DFT results

YAsS [Pnma] was studied in r²SCAN, where its arithmetic mean of the Voigt and Reuss shear moduli equals 59.79 GPa, its Young's modulus E in the Hill approximation equals 146.2 GPa, its Voigt-Reuss-Hill Poisson ratio ν_VRH equals 0.223, its longitudinal sound speed in the polycrystalline material equals 5.681 km/s, its speed of sound (shear waves, polycrystal) equals 3.394 km/s and its elastic-constant Debye temperature TD equals 406.0 K.

LiFeHfTiO6 [R3] was studied in PBEsol, where its arithmetic mean of the Voigt and Reuss shear moduli equals 56.98 GPa, its Young's modulus E in the Hill approximation equals 150.8 GPa, its single-crystal elastic constant C11 equals 268.8 GPa, its single-crystal elastic constant C12 equals 128.7 GPa, its single-crystal elastic constant C13 equals 74.54 GPa and its single-crystal elastic constant C33 equals 210.2 GPa.

Pt5S4 [P21/c] was studied in PET-MAD-S 1.6 (machine-learned potential), where its arithmetic mean of the Voigt and Reuss shear moduli equals 65.23 GPa, its Young's modulus E in the Hill approximation equals 171.4 GPa, its max. Γ phonon freq. (computed cell) equals 380.4 cm⁻¹, its Voigt-Reuss-Hill Poisson ratio ν_VRH equals 0.314, its longitudinal sound speed in the polycrystalline material equals 4.464 km/s and its speed of sound (shear waves, polycrystal) equals 2.326 km/s.

Cd6S5Se [C222] was studied in Stillinger-Weber (force field), where its arithmetic mean of the Voigt and Reuss shear moduli equals 39.63 GPa, its Young's modulus E in the Hill approximation equals 97.36 GPa, its max. Γ phonon freq. (computed cell) equals 377.7 cm⁻¹, its Voigt-Reuss-Hill Poisson ratio ν_VRH equals 0.228, its longitudinal sound speed in the polycrystalline material equals 4.745 km/s and its speed of sound (shear waves, polycrystal) equals 2.816 km/s.

Rb2PdH4 [I4/mmm] was studied in PBEsol, where its arithmetic mean of the Voigt and Reuss shear moduli equals 6.65 GPa, its Young's modulus E in the Hill approximation equals 17.27 GPa, its single-crystal elastic constant C11 equals 20.88 GPa, its single-crystal elastic constant C12 equals 9.62 GPa and its single-crystal elastic constant C13 equals 9.75 GPa.

Within PET-OMAD-S (machine-learned potential), Ca3Cu3Ga6SnSi2 [C2] is found to have an arithmetic mean of the Voigt and Reuss shear moduli of 25.43 GPa, a Young's modulus E in the Hill approximation of 67.76 GPa, a max. Γ phonon freq. (computed cell) of 368.3 cm⁻¹, an energy of mixing ΔE_mix (reference states: CaCuGa2Si and CaCuGa2Sn, both in space group Imm2) of -1.688 meV/atom, a Voigt-Reuss-Hill Poisson ratio ν_VRH of 0.332 and a longitudinal sound speed in the polycrystalline material of 4.305 km/s.

Within PBEsol, Na2PdZnO4 [P2/m] is found to have an arithmetic mean of the Voigt and Reuss shear moduli of 57.58 GPa, a Young's modulus E in the Hill approximation of 147.5 GPa, a Voigt-Reuss-Hill Poisson ratio ν_VRH of 0.281, a longitudinal sound speed in the polycrystalline material of 5.923 km/s, a speed of sound (shear waves, polycrystal) of 3.269 km/s and an elastic-constant Debye temperature TD of 489.8 K.

Sc2LiAlGa [Pmc21] was studied in PET-OMAD-S (machine-learned potential), where its arithmetic mean of the Voigt and Reuss shear moduli equals 33.08 GPa, its Young's modulus E in the Hill approximation equals 83.65 GPa, its max. Γ phonon freq. (computed cell) equals 413.3 cm⁻¹, its energy of mixing ΔE_mix (reference states: Sc2LiGa2 and Sc2LiAl2, both in space group P4/mbm) equals -1.141 meV/atom, its Voigt-Reuss-Hill Poisson ratio ν_VRH equals 0.265 and its longitudinal sound speed in the polycrystalline material equals 5.565 km/s.

SrLa2Cu6 [P6/mmm] was studied in PET-OMAD-S (machine-learned potential) (remark: doubtful: it relaxed to a cell whose proportions differ from the given one's by over 8%), where its arithmetic mean of the Voigt and Reuss shear moduli equals 17.81 GPa, its Young's modulus E in the Hill approximation equals 48.61 GPa, its single-crystal elastic constant C11 equals 104.3 GPa, its single-crystal elastic constant C12 equals 65.38 GPa, its single-crystal elastic constant C13 equals 46.67 GPa and its single-crystal elastic constant C33 equals 56.88 GPa.

Within PBEsol, Na2LiRhH6 [Fm-3m] is found to have an arithmetic mean of the Voigt and Reuss shear moduli of 34.11 GPa, a Young's modulus E in the Hill approximation of 81.01 GPa, a single-crystal elastic constant C11 of 84.12 GPa, a single-crystal elastic constant C12 of 22.73 GPa, a single-crystal elastic constant C44 of 36.60 GPa and a Voigt-Reuss-Hill Poisson ratio ν_VRH of 0.187.

NiPt3Si8 [Pm-3m] was studied in MACE-MPA-0 (machine-learned potential), where its arithmetic mean of the Voigt and Reuss shear moduli equals 28.75 GPa, its Young's modulus E in the Hill approximation equals 80.92 GPa, its max. Γ phonon freq. (computed cell) equals 312.2 cm⁻¹, its energy of mixing ΔE_mix (reference states: NiSi2 and PtSi2, both in space group Fm-3m) equals 5.948 meV/atom, its Voigt-Reuss-Hill Poisson ratio ν_VRH equals 0.407 and its longitudinal sound speed in the polycrystalline material equals 4.907 km/s.

Li2AgAsSe2S2 [Fmm2] was studied in PET-MAD-S 1.6 (machine-learned potential), where its arithmetic mean of the Voigt and Reuss shear moduli equals 13.67 GPa, its Young's modulus E in the Hill approximation equals 36.41 GPa, its max. Γ phonon freq. (computed cell) equals 421.9 cm⁻¹, its energy of mixing ΔE_mix (reference states: Li2AgAsS4 and Li2AgAsSe4, both in space group I-42m) equals 3.400 meV/atom, its Voigt-Reuss-Hill Poisson ratio ν_VRH equals 0.332 and its longitudinal sound speed in the polycrystalline material equals 3.742 km/s.

Within SevenNet-0 (machine-learned potential), SrNiSiN [P4/nmm] (remark: doubtful: it relaxed to a cell whose proportions differ from the given one's by over 8%) is found to have an arithmetic mean of the Voigt and Reuss shear moduli of 33.00 GPa, a Young's modulus E in the Hill approximation of 88.93 GPa, a single-crystal elastic constant C11 of 130.9 GPa, a single-crystal elastic constant C12 of 71.64 GPa, a single-crystal elastic constant C13 of 83.62 GPa and a single-crystal elastic constant C33 of 138.1 GPa.

Within MACE-MPA-0 (machine-learned potential), reidite (zirconium silicate) is found to have an arithmetic mean of the Voigt and Reuss shear moduli of 93.27 GPa, a Young's modulus E in the Hill approximation of 244.7 GPa, a single-crystal elastic constant C11 of 375.3 GPa, a single-crystal elastic constant C12 of 154.8 GPa, a single-crystal elastic constant C13 of 150.1 GPa and a single-crystal elastic constant C33 of 302.4 GPa. In experiments on ZrSiO4 (zircon, I41/amd), the shear modulus is 108.92 GPa (single crystal, 298 K, Hill average from single-crystal elastic constants, ultrasonic pulse) and the Young's modulus is 230 GPa (298 K).

Within PET-OMAD-S (machine-learned potential), Li4Sr4As3P [Pm] is found to have an arithmetic mean of the Voigt and Reuss shear moduli of 28.26 GPa, a Young's modulus E in the Hill approximation of 68.47 GPa, a max. Γ phonon freq. (computed cell) of 360.6 cm⁻¹, an energy of mixing ΔE_mix (reference states: LiSrAs and LiSrP, both in space group Pnma) of 1.541 meV/atom, a Voigt-Reuss-Hill Poisson ratio ν_VRH of 0.211 and a longitudinal sound speed in the polycrystalline material of 4.412 km/s.

Within r²SCAN, Cs3Rb2AuBi2 [R-3m] is found to have an arithmetic mean of the Voigt and Reuss shear moduli of 6.19 GPa, a Young's modulus E in the Hill approximation of 16.19 GPa, a single-crystal elastic constant C11 of 26.57 GPa, a single-crystal elastic constant C12 of 10.75 GPa, a single-crystal elastic constant C13 of 4.32 GPa and a single-crystal elastic constant C33 of 34.04 GPa.

Within PBEsol, Li6Be3Si2Ge [Imm2] is found to have an arithmetic mean of the Voigt and Reuss shear moduli of 61.09 GPa, a Young's modulus E in the Hill approximation of 139.4 GPa, a max. Γ phonon freq. (computed cell) of 509.1 cm⁻¹, an energy of mixing ΔE_mix (reference states: Li2BeSi and Li2BeGe, both in space group F-43m) of 0.019 meV/atom, a Voigt-Reuss-Hill Poisson ratio ν_VRH of 0.141 and a longitudinal sound speed in the polycrystalline material of 7.993 km/s.

KC2N2I [C2/m] was studied in PET-MAD-S 1.6 (machine-learned potential), where its arithmetic mean of the Voigt and Reuss shear moduli equals 4.67 GPa, its Young's modulus E in the Hill approximation equals 12.56 GPa, its Voigt-Reuss-Hill Poisson ratio ν_VRH equals 0.345, its longitudinal sound speed in the polycrystalline material equals 2.882 km/s, its speed of sound (shear waves, polycrystal) equals 1.401 km/s and its elastic-constant Debye temperature TD equals 159.5 K.

Cu4InSn2Bi [Pmm2] was studied in MACE-MPA-0 (machine-learned potential), where its arithmetic mean of the Voigt and Reuss shear moduli equals 20.47 GPa, its Young's modulus E in the Hill approximation equals 55.54 GPa, its max. Γ phonon freq. (computed cell) equals 197.6 cm⁻¹, its energy of mixing ΔE_mix (reference states: Cu4Sn3Bi and Cu4In3Bi, both in space group Pmm2) equals -5.868 meV/atom, its Voigt-Reuss-Hill Poisson ratio ν_VRH equals 0.357 and its longitudinal sound speed in the polycrystalline material equals 3.290 km/s.

SrCaSe2S2 [Pnc2] was studied in SevenNet-l3i5 (machine-learned potential), where its arithmetic mean of the Voigt and Reuss shear moduli equals 23.05 GPa, its Young's modulus E in the Hill approximation equals 58.78 GPa, its max. Γ phonon freq. (computed cell) equals 353.8 cm⁻¹, its energy of mixing ΔE_mix (reference states: SrCaSe4 and SrCaS4, both in space group P4/nbm) equals 14.59 meV/atom, its Voigt-Reuss-Hill Poisson ratio ν_VRH equals 0.275 and its longitudinal sound speed in the polycrystalline material equals 4.332 km/s.

ordered Ba0.5Sr0.5Au2 [P6/mmm] was studied in PET-OMat-S (machine-learned potential), where its arithmetic mean of the Voigt and Reuss shear moduli equals 13.88 GPa, its Young's modulus E in the Hill approximation equals 37.80 GPa, its single-crystal elastic constant C11 equals 83.74 GPa, its single-crystal elastic constant C12 equals 64.45 GPa, its single-crystal elastic constant C13 equals 28.96 GPa and its single-crystal elastic constant C33 equals 44.21 GPa.

AgAlO2 [I-42d] was studied in PBEsol, where its arithmetic mean of the Voigt and Reuss shear moduli equals 15.64 GPa, its Young's modulus E in the Hill approximation equals 45.08 GPa, its single-crystal elastic constant C11 equals 154.7 GPa, its single-crystal elastic constant C12 equals 128.5 GPa, its single-crystal elastic constant C13 equals 111.2 GPa and its single-crystal elastic constant C33 equals 141.6 GPa.

RuAg6IrPd [Imm2] was studied in SevenNet-l3i5 (machine-learned potential), where its arithmetic mean of the Voigt and Reuss shear moduli equals 27.83 GPa, its Young's modulus E in the Hill approximation equals 77.38 GPa, its max. Γ phonon freq. (computed cell) equals 193.2 cm⁻¹, its energy of mixing ΔE_mix (reference states: RuAg6Pd2 and RuAg6Ir2, both in space group Immm) equals -20.11 meV/atom, its Voigt-Reuss-Hill Poisson ratio ν_VRH equals 0.390 and its longitudinal sound speed in the polycrystalline material equals 3.715 km/s.

Within MACE-MPA-0 (machine-learned potential), Ta4Co3IrGe4 [R3m] is found to have an arithmetic mean of the Voigt and Reuss shear moduli of 48.79 GPa, a Young's modulus E in the Hill approximation of 132.2 GPa, a max. Γ phonon freq. (computed cell) of 202.2 cm⁻¹, an energy of mixing ΔE_mix (reference states: TaCoGe and TaIrGe, both in space group P-43m) of 17.05 meV/atom, a Voigt-Reuss-Hill Poisson ratio ν_VRH of 0.354 and a longitudinal sound speed in the polycrystalline material of 4.354 km/s.

Within PBEsol, Y2SeSTe [Imm2] is found to have an arithmetic mean of the Voigt and Reuss shear moduli of 23.14 GPa, a Young's modulus E in the Hill approximation of 59.14 GPa, an energy of mixing ΔE_mix (reference states: Y2Se2Te and Y2S2Te, both in space group Immm) of 11.05 meV/atom, a Voigt-Reuss-Hill Poisson ratio ν_VRH of 0.278, a longitudinal sound speed in the polycrystalline material of 4.040 km/s and a speed of sound (shear waves, polycrystal) of 2.240 km/s.

Within MACE-MPA-0 (machine-learned potential), Li2La4AgAuO4Se4 [I-42m] is found to have an arithmetic mean of the Voigt and Reuss shear moduli of 29.38 GPa, a Young's modulus E in the Hill approximation of 77.19 GPa, a max. Γ phonon freq. (computed cell) of 490.4 cm⁻¹, an energy of mixing ΔE_mix (reference states: LiLa2AgO2Se2 and LiLa2AuO2Se2, both in space group P-4m2) of -0.860 meV/atom, a Voigt-Reuss-Hill Poisson ratio ν_VRH of 0.314 and a longitudinal sound speed in the polycrystalline material of 4.031 km/s.

Within PBEsol, ordered Cd0.75Zn0.25S0.25Se0.75 [Amm2] is found to have an arithmetic mean of the Voigt and Reuss shear moduli of 18.04 GPa, a Young's modulus E in the Hill approximation of 48.88 GPa, a Voigt-Reuss-Hill Poisson ratio ν_VRH of 0.354, a longitudinal sound speed in the polycrystalline material of 3.849 km/s, a speed of sound (shear waves, polycrystal) of 1.828 km/s and an elastic-constant Debye temperature TD of 207.1 K.

strontium nitride fluoride [Fd-3m] was studied in SevenNet-l3i5 (machine-learned potential), where its arithmetic mean of the Voigt and Reuss shear moduli equals 32.45 GPa, its Young's modulus E in the Hill approximation equals 80.76 GPa, its single-crystal elastic constant C11 equals 88.82 GPa, its single-crystal elastic constant C12 equals 34.53 GPa, its single-crystal elastic constant C44 equals 36.57 GPa and its Voigt-Reuss-Hill Poisson ratio ν_VRH equals 0.244.

Within MACE-MPA-0 (machine-learned potential), CaCdV2O7 [C2] is found to have an arithmetic mean of the Voigt and Reuss shear moduli of 28.41 GPa, a Young's modulus E in the Hill approximation of 76.09 GPa, a max. Γ phonon freq. (computed cell) of 897.5 cm⁻¹, an energy of mixing ΔE_mix (reference states: Ca2V2O7 and Cd2V2O7, both in space group C2/m) of -0.402 meV/atom, a Voigt-Reuss-Hill Poisson ratio ν_VRH of 0.339 and a longitudinal sound speed in the polycrystalline material of 5.667 km/s.

Zr3SnO8 [P-43m] was studied in r²SCAN, where its arithmetic mean of the Voigt and Reuss shear moduli equals 51.07 GPa, its Young's modulus E in the Hill approximation equals 142.6 GPa, its single-crystal elastic constant C11 equals 369.3 GPa, its single-crystal elastic constant C12 equals 157.5 GPa, its single-crystal elastic constant C44 equals 29.85 GPa and its Voigt-Reuss-Hill Poisson ratio ν_VRH equals 0.396.

ordered LaSe0.75S1.25 [P1] was studied in MACE-MPA-0 (machine-learned potential), where its arithmetic mean of the Voigt and Reuss shear moduli equals 34.55 GPa, its Young's modulus E in the Hill approximation equals 88.99 GPa, its max. Γ phonon freq. (computed cell) equals 291.2 cm⁻¹, its energy of mixing ΔE_mix (reference states: LaSe2 and LaS2, both in space group P21/c) equals 12.59 meV/atom, its Voigt-Reuss-Hill Poisson ratio ν_VRH equals 0.288 and its longitudinal sound speed in the polycrystalline material equals 4.624 km/s.

Pd4Au4Bi [I4/mmm] was studied in PET-OMAD-S (machine-learned potential), where its arithmetic mean of the Voigt and Reuss shear moduli equals 35.23 GPa, its Young's modulus E in the Hill approximation equals 98.40 GPa, its single-crystal elastic constant C11 equals 212.6 GPa, its single-crystal elastic constant C12 equals 120.6 GPa, its single-crystal elastic constant C13 equals 142.9 GPa and its single-crystal elastic constant C33 equals 188.4 GPa.